Calculated properties

According to PET-OMAD-S (machine-learned potential), Ga3PAs2 (P3m1, #156) has an average lattice thermal conductivity at room temperature of 26.87 W m⁻¹ K⁻¹, a lattice contribution to the thermal conductivity normal to the c axis at room temperature of 28.09 W m⁻¹ K⁻¹, a lattice thermal conductivity κL along c at room temperature of 24.44 W m⁻¹ K⁻¹ and an isotropic average of the lattice thermal conductivity tensor at room temperature in the absence of isotopic disorder of 27.36 W m⁻¹ K⁻¹.
According to DFT-PBEsol, Ca3SbBr3 (Pm-3m, #221) (remark: doubtful: two programs disagree under PBEsol) has an average lattice thermal conductivity at room temperature of 2.080 W m⁻¹ K⁻¹ and an isotropic average of the lattice thermal conductivity tensor at room temperature in the absence of isotopic disorder of 2.105 W m⁻¹ K⁻¹.
According to DFT-r2SCAN, BeAg2SnS4 (I-42m, #121) (remark: doubtful) has an average lattice thermal conductivity at room temperature of 1.144 W m⁻¹ K⁻¹, a lattice thermal conductivity κL along c at room temperature of 0.730 W m⁻¹ K⁻¹ and an isotropic average of the lattice thermal conductivity tensor at room temperature in the absence of isotopic disorder of 1.153 W m⁻¹ K⁻¹.
At the PET-MAD-S 1.6 (machine-learned potential) level, CdHgSSe (Pmm2, #25) shows an average lattice thermal conductivity at room temperature of 0.770 W m⁻¹ K⁻¹ and an isotropic average of the lattice thermal conductivity tensor at room temperature in the absence of isotopic disorder of 0.775 W m⁻¹ K⁻¹.
At the PET-OMAD-S+D3(BJ) (machine-learned potential) level, InAlN2 (R-3m, #166) (biaxially strained by +1.2% in the (0001) plane) shows an average lattice thermal conductivity at room temperature of 11.01 W m⁻¹ K⁻¹, a lattice contribution to the thermal conductivity normal to the c axis at room temperature of 10.63 W m⁻¹ K⁻¹, a lattice thermal conductivity κL along c at room temperature of 11.75 W m⁻¹ K⁻¹ and an isotropic average of the lattice thermal conductivity tensor at room temperature in the absence of isotopic disorder of 11.02 W m⁻¹ K⁻¹.
According to DFT-r2SCAN, RbNaMg2Sb2 (P4mm, #99) has an average lattice thermal conductivity at room temperature of 1.512 W m⁻¹ K⁻¹, a lattice contribution to the thermal conductivity normal to the c axis at room temperature of 2.055 W m⁻¹ K⁻¹, a lattice thermal conductivity κL along c at room temperature of 0.427 W m⁻¹ K⁻¹ and an isotropic average of the lattice thermal conductivity tensor at room temperature in the absence of isotopic disorder of 1.534 W m⁻¹ K⁻¹.
According to PET-OMat-S (machine-learned potential), B3As2Sb (P3m1, #156) has an average lattice thermal conductivity at room temperature of 276.9 W m⁻¹ K⁻¹, a lattice contribution to the thermal conductivity normal to the c axis at room temperature of 334.1 W m⁻¹ K⁻¹, a lattice thermal conductivity κL along c at room temperature of 162.5 W m⁻¹ K⁻¹ and an isotropic average of the lattice thermal conductivity tensor at room temperature in the absence of isotopic disorder of 324.5 W m⁻¹ K⁻¹.
At the DFT-r2SCAN level, 4H-ZnS (P63mc) (-0.8% uniaxial strain along [0001]) shows an average lattice thermal conductivity at room temperature of 31.50 W m⁻¹ K⁻¹, a lattice contribution to the thermal conductivity normal to the c axis at room temperature of 31.81 W m⁻¹ K⁻¹, a lattice thermal conductivity κL along c at room temperature of 30.87 W m⁻¹ K⁻¹ and an isotropic average of the lattice thermal conductivity tensor at room temperature in the absence of isotopic disorder of 34.82 W m⁻¹ K⁻¹. In the lab, unstrained ZnS (phase not stated) shows a thermal conductivity of 0.26 W/(cm K) (300 K) and a thermal conductivity of 27 W/(m K) (grade ZnS(m)). In the lab, unstrained ZnS (wurtzite, P63mc) shows a thermal conductivity of 27 W/(m K) (in the basal plane).
According to PET-MAD-S 1.6 (machine-learned potential), BeS (P42/mnm, #136) (biaxially strained by +4.5% in the (001) plane) has an average lattice thermal conductivity at room temperature of 46.77 W m⁻¹ K⁻¹, a lattice contribution to the thermal conductivity normal to the c axis at room temperature of 35.87 W m⁻¹ K⁻¹, a lattice thermal conductivity κL along c at room temperature of 68.58 W m⁻¹ K⁻¹ and an isotropic average of the lattice thermal conductivity tensor at room temperature in the absence of isotopic disorder of 48.36 W m⁻¹ K⁻¹.
At the PET-OMat-S (machine-learned potential) level, InB3N4 (P-43m, #215) (6 GPa) shows an average lattice thermal conductivity at room temperature of 12.04 W m⁻¹ K⁻¹ and an isotropic average of the lattice thermal conductivity tensor at room temperature in the absence of isotopic disorder of 12.13 W m⁻¹ K⁻¹.
At the PET-MAD-S 1.6+D3(BJ) (machine-learned potential) level, 3R-CuInO2 (uniaxial [0001] strain of +1%) shows an average lattice thermal conductivity at room temperature of 16.91 W m⁻¹ K⁻¹, a lattice contribution to the thermal conductivity normal to the c axis at room temperature of 13.90 W m⁻¹ K⁻¹, a lattice thermal conductivity κL along c at room temperature of 22.93 W m⁻¹ K⁻¹ and an isotropic average of the lattice thermal conductivity tensor at room temperature in the absence of isotopic disorder of 17.18 W m⁻¹ K⁻¹.
At the DFT-PBEsol level, LiO (P-6m2, #187) (4 GPa) (remark: doubtful) shows an average lattice thermal conductivity at room temperature of 8.329 W m⁻¹ K⁻¹, a lattice thermal conductivity κL along c at room temperature of 10.32 W m⁻¹ K⁻¹ and an isotropic average of the lattice thermal conductivity tensor at room temperature in the absence of isotopic disorder of 8.386 W m⁻¹ K⁻¹.